Crystal	Symmetry	System	Theory	Remark	Result
Hf2Ta3(001) surface	C2/m, no. 12	8.7 Å thick film	DFT (r2SCAN)	-	N(E) within ~0.2 eV of EF 1.071 states/eV per atom
ZnReF6(11-20) surface	R-3, no. 148	7.8 Å thick film	hybrid DFT (HSE06)	-	net magnetization 0.4 μ_B/atom
HfV3Ga2N2	P3m1	C substituting for N (next to 3 Hf and 3 V), 1 in 8	DFT-LDA	-	N(E) within ~0.4 eV of EF 0.667 states/eV per atom; max. atomic spin moment ms 0.004 μ_B
Ti2Nb2NiCu3	Pmm2, no. 25	-	DFT (r2SCAN)	-	mean bond length at the Nb site for 14-fold coordination 2.894 angstrom
Ti4AuC2As	P-6m2, no. 187	point defect V_C^0, supercell of 32 atoms	DFT (r2SCAN)	-	avg. 1NN radial relaxation around the defect (+ outward, − inward) 0.075 angstrom; maximum change in position of a host atom 0.095 angstrom
WIr8(001) surface	I4/mmm, no. 139	5.8 Å thick film	r2SCAN+SOC	-	N(E) within ~0.2 eV of EF 1.115 states/eV per atom
Mg3Cd2Zn3O8	P3m1, no. 156	point defect V_Zn^0 (site 2 of 3), supercell of 48 atoms	DD-r2SCANH	doubtful	total magnetic moment per cell 2 μ_B
LaYBiTe	R3m	neutral Bi-on-Y antisite, 52-atom cell, from the pure elements	DFT (PBEsol)	-	formation enthalpy 2.9 eV
Au6Ag2In	C2/m	-	DFT (r2SCAN)	-	volume 18 Å³ per atom
VRhSb	F-43m	-	DFT (PBEsol)	-	volume 18 Å³ per atom
In3Ga2P2As3	Imm2	-	hybrid DFT (HSE06)	-	calculated largest energy gap near the Fermi level 0.945 eV; calculated energy separation between the highest filled and lowest empty states 0.945 eV
FeCo4(110) surface	I4/m, no. 87	13.2 Å thick film	WC	-	N(E) within ~0.2 eV of EF 1.207 states/eV per atom; spin polarization near EF -75.95 %; max. atomic spin moment ms 2.696 μ_B
D019 WIr3(10-10) surface	-	19.0 Å thick film	hybrid DFT (HSE06)	-	calculated bandgap 0.0 eV
Ba2Ca7Se3Te6	Cm, no. 8	-	MS1	-	hole conductivity effective mass (directional harmonic mean) 0.431 m0
Sr2PdAg	P2_1/m, no. 11	point defect V_Ag^0, supercell of 32 atoms	hybrid DFT (HSE06)	-	N(E) within ~0.4 eV of EF 0.418 states/eV per atom
TiTa2Si2	P4/mbm	Ge substituting for Si, 1 in 12	vdW-DF-cx	-	N(E) within ~0.4 eV of EF 0.362 states/eV per atom
BaAg2SiSe2Te2	Fmm2, no. 42	-	hybrid DFT (HSE06)	-	calculated largest energy gap near the Fermi level 1.270 eV; calculated energy separation between the highest filled and lowest empty states 1.270 eV
ordered Ba0.75Sr0.25Mg	P4/mmm, no. 123	point defect V_Mg^0 (14-fold site), 32-atom supercell, referenced to the pure elements	hybrid DFT (HSE06)	doubtful: it includes the strain energy of another functional's geometry	formation enthalpy 0.6 eV
CsH2I	Pmmn, no. 59	-	DFT (r2SCAN)	-	electron effective mass 1.17 m0
HfTaSe2Te2	Cm, no. 8	-	r2SCAN+D3(BJ)	-	mean layer spacing 6.539 angstrom
K2NiCl4	I4/mmm	-	DFT (PBEsol)	-	net magnetization 0.0 μ_B/atom
Pb2TiSnO6	R3	Al substituting for Pb (site 2 of 2), 1 in 8	DFT (PBEsol)	doubtful: it relaxed to a cell whose proportions differ from the given one's by over 8%	energy of substitution -2.0 eV
U2S3OCl4	R3m, no. 160	-	HSE06+D3(BJ)	-	calculated bandgap 2.7 eV
CdIn2O4	I41/amd	-	DFT (r2SCAN)	-	length of lattice vector a 6.506 angstrom; unit-cell parameter c 9.200 angstrom